Calculated properties

With PBEsol, we obtain for beta-nickel(II) pyrophosphate a formation enthalpy of -1.70 eV atom⁻¹.